Computed values

Within optB86b-vdW, antiparallel bilayer SnS2 with AbC AcB stacking (out-of-plane pressure of 4 GPa, stacking labeled bottom to top, anions in uppercase) (remark: not checked against measurements) is found to have an absolute VBM position (referenced to the vacuum above) of -6.644 eV and a vacuum-aligned CBM (top-side vacuum reference) of -5.437 eV. SrTiO3 (perovskite, 4 f.u.) with Sc-for-Ti substitution (×1) and interstitial H (×1) (stress-free P1 structure, lowest-energy arrangement identified) was studied in DD-PBE0 on r2SCAN+rVV10 geometries (remark: not checked against measurements), where its calculated band gap E_g equals 3.63 eV. Within HSE06, Ca-Zr co-doped wurtzite AlN with 4.17% Ca and 4.17% Zr on the cation sites (0 GPa, Al44Ca2Zr2N48 quasirandom supercell, single configuration, one polar domain) (remark: the same calculation in r2SCAN+rVV10 missed its lab check) is found to have a piezoelectric charge constant d33 of 7.6 pm/V, a piezoelectric charge constant d31 of -3.0 pm/V, a piezoelectric charge constant d15 of -3.0 pm/V and a d33,f of a substrate-clamped film along the c axis of 5.41 pm/V. Within PBEsol (partly with r2SCAN force constants) + T-matrix and Boltzmann transport, Ta at an interstitial site (Ta_{i}) in c-boron monoarsenide (defect charge +1, conc. 1E20 cm-3, temp. 300 K, relaxation-time approx., w/o free-carrier scattering) (remark: the same calculation in r2SCAN missed its lab check on dopants that give free carriers; from a small supercell, whose images affect the defect strongly) is found to have a frequency below which phonons carry 50% of the heat of 1.1 THz and a phonon mean-free-path threshold below which 50% of heat conduction occurs of 1500 nm. Within B2GP-PLYP-D3(BJ)//ωB97X-D3(BJ), dissociative electron capture by gaseous RhOF2 to give RhOF + F⁻ (remark: not checked against measurements) is found to have a thermochemical threshold E_th(0 K) of 0.15 eV. Within r2SCAN+rVV10//rev-vdW-DF2, the surface reaction CH2C(O)CHC(CH2)O(ads) + O(ads) → CH2C(O)CHC(CH)O(ads) + OH(ads) on Rh(111) (remark: not checked against measurements; the slab's lower magnetic state isn't used) is found to have a reaction energy with each species adsorbed separately of 0.92 eV. Within r2SCAN+rVV10, a shorted BaTiO3-based FeCAP (P4mm phase, (001) orientation) with Cr(001) electrodes (17 cation planes thick, ending in TiO2, bcc Cr strained to fit the film, abrupt single-domain model, planes counted from the interface that the polarization points away from) (remark: not checked against measurements) is found to have an out-of-plane polar off-centering of cations relative to anions in cation plane 7 of 0.10 Å, an out-of-plane polar off-centering of cations relative to anions in cation plane 8 of 0.08 Å, an out-of-plane polar off-centering of cations relative to anions in cation plane 9 of 0.10 Å, an out-of-plane polar off-centering of cations relative to anions in cation plane 10 of 0.08 Å, an out-of-plane polar off-centering of cations relative to anions in cation plane 11 of 0.10 Å and an out-of-plane polar off-centering of cations relative to anions in cation plane 12 of 0.08 Å. Within r2SCAN, the perfect screw dislocation on the (0001) basal plane of InN (indium(III) nitride) in P63mc, No. 186 (Burgers vector 1/3⟨11-20⟩, line along ⟨11-20⟩, core structure: shuffle set, in the middle of a six-membered ring, dipole array with cores 17 Å apart) (remark: not checked against measurements) is found to have a prelogarithmic energy factor of 0.335 eV/Å and an excess volume per unit length of dislocation line of 0.0 Å³/Å. Within r2SCAN-D4//ωB97X-D3(BJ), the gas-phase dissociative ionization e⁻ + TiCp(NH2)3 → TiCp(NH2)2⁺ + NH2 + 2 e⁻ (remark: not checked against measurements) is found to have a thermochemical threshold E_th(0 K) of 9.31 eV. Cl⁻ formation from gaseous SiCl2(PH3) by electron-induced ion-pair dissociation, leaving SiCl(PH3)⁺ was studied in B2GP-PLYP-D3(BJ)//ωB97X-D3(BJ) (remark: not checked against measurements), where its thermochemical threshold E_th(0 K) equals 7.15 eV. Within r2SCAN+rVV10, a wurtzite AlN(0001) film sandwiched between two Pt(111) electrodes under short-circuit boundary conditions (monodomain ferroelectric 12 cation layers thick, fcc Pt constrained to its in-plane lattice, abrupt interfaces) (remark: not checked against measurements) is found to have a mean cation–anion relative polar displacement along the plane normal in the bulk of 0.59 Å. BCl3 adsorbed on dehydrated a-SiO2 (1.4 free OH nm⁻², strained and exposed Si) (1.45 nm² supercell) was studied in transition-state theory on rev-vdW-DF2//r2SCAN+rVV10 (remark: not checked against measurements; one patch of a glass that a learned potential made; the slab has a lower form), where its log10 of the rate coefficient for molecular desorption in s⁻¹ at 150 °C equals 12.7.